DFT results

formula & symmetry & functional & result \\
\hline
CCo$_{12}$Ge$_4$U$_6$ & Im$\bar{3}$m & r2SCAN meta-GGA & states at the Fermi level 1.06 per eV per atom \\
AuI$_6$InK$_2$ & R3 & r2SCAN+rVV10 & electrons per atom (filled shells, In 5p) 1.7; electrons per atom (filled shells, I 5p) 5.4; band centre from the valence band top (filled shells, I 5p) -1.64 eV \\
AsPdTe & P2$_1$3 & r2SCAN meta-GGA & absorption of a small sphere in water (400 to 700 nm) 11 μm²/μm³; absorption of a small sphere in water (700 to 1350 nm) 5.9 μm²/μm³ \\
Ti3V3Au2 & Pmm2 & r2SCAN meta-GGA & log moment slope with log volume 3.76; hydrostatic bulk modulus 144 GPa \\
CuHf$_4$Ni & P4/mmm & r2SCAN meta-GGA & bulk modulus 131 GPa \\
CrCs$_2$Cu$_3$F$_{12}$ & R$\bar{3}$m & r2SCAN+U & magnetisation 0.051 T; spin polarisation at Fermi level 22 % \\
Ga$_3$Mg$_2$Ni$_4$ & Cmce & r2SCAN meta-GGA & field gradient Vzz (Mg) 0.82 ×10²¹ V/m²; field gradient's asymmetry (Mg) 0.63; quadrupole coupling size (Mg) 3.96 MHz; highest NQR line (Mg) 1.11 MHz \\
MoNi$_4$Pt$_3$ & I4/mmm & r2SCAN meta-GGA & elastic constant (C11) 362 GPa; elastic constant (C12) 201 GPa; elastic constant (C13) 206 GPa; elastic constant (C33) 273 GPa; elastic constant (C44) 132 GPa; elastic constant (C66) 110 GPa \\
LiCo2TeO6 & P1 & r2SCAN+U & energy above hull 87 meV/atom; density 5.49 g/cm³; formation energy with spin-orbit coupling -1.371 eV/atom \\
Cu$_8$Ge & I4/mmm & r2SCAN meta-GGA & formation energy 0.01 eV per atom \\
AuO$_4$S & Pbca & r2SCAN+rVV10 & computed least direct gap with spin-orbit coupling 2.16 eV \\
MgSn$_2$Sr$_2$ & C2/m & r2SCAN meta-GGA & field gradient Vzz (Mg) -0.49 ×10²¹ V/m²; field gradient's asymmetry (Mg) 0.57; quadrupole coupling size (Mg) 2.34 MHz; highest NQR line (Mg) 0.663 MHz \\
Au$_2$NiTe$_2$ & Ibam & r2SCAN meta-GGA & mean Bader charge (Ni) 0.23 e; mean Bader charge (Au) -0.27 e; mean Bader charge (Te) 0.15 e \\
BrI$_3$Pa & C2/m & r2SCAN+rVV10 & electrons per atom (filled shells, Pa 6d) 2.3; electrons per atom (filled shells, Pa 5f) 1.8; band centre from the valence band top (filled shells, Pa 5f) -0.88 eV; electrons per atom (filled shells, I 5p) 5.1; band centre from the valence band top (filled shells, I 5p) -2.36 eV; electrons per atom (filled shells, Br 4p) 5.2 \\
Zr4TiGa3 & Pmm2 & r2SCAN meta-GGA & interband ε2 (0.5 eV) 59; interband ε2 (0.75 eV) 30; interband ε2 (1 eV) 27; interband ε2 (1.25 eV) 30; interband ε2 (1.5 eV) 25; interband ε2 (2 eV) 21 \\
Cl$_6$CuRuTl & P2$_1$ & r2SCAN+rVV10 & volume 24.6 Å³ per atom \\
Br$_6$KLiRu & P312 & r2SCAN+rVV10 & electron density of states mass 9.7 m_e; effective density of conduction states at 300 K 7.6e+20 per cm³; distance to the next conduction band of its spin 0.00 eV; hole mass 4.7 m_e; hole density of states mass 5.3 m_e; effective density of valence states at 300 K 3.1e+20 per cm³ \\
InIr$_3$Sn$_4$Sr$_2$ & P$\bar{4}$m2 & r2SCAN meta-GGA & mean Bader basin volume (Sr) 19.1 Å³; mean Bader basin volume (Ir) 28.1 Å³; mean Bader basin volume (In) 22.2 Å³; mean Bader basin volume (Sn) 22.4 Å³ \\
Ni$_3$S$_3$SeV & R3m & r2SCAN meta-GGA & volume 18.5 Å³ per atom \\
Y2Ni3CuP4 & P-4m2 & r2SCAN meta-GGA & interband ε2 (3 eV) 13; interband ε2 (5 eV) 8.9 \\
Ac$_2$O$_5$Ru & I4/m & r2SCAN meta-GGA & magnetic moment 0.00 μB per atom \\
Pb$_2$Y & Cmcm & r2SCAN meta-GGA & mean Bader charge (Y) 1.54 e; mean Bader charge (Pb) -0.77 e \\
Bi2GeO5 & Cmc21 & r2SCAN meta-GGA & electron density of states mass 0.62 m_e; effective density of conduction states at 300 K 1.2e+19 per cm³; distance to the next conduction band 1.10 eV; hole mass 2.0 m_e; hole density of states mass 2.8 m_e; effective density of valence states at 300 K 1.2e+20 per cm³ \\
HoPt$_2$Si & Pnma & r2SCAN meta-GGA & shear modulus 59.4 GPa; Young's modulus 159 GPa; Poisson ratio 0.34; density 14.1 g/cm³; hydrostatic bulk modulus 158 GPa; universal anisotropy index 0.59 \\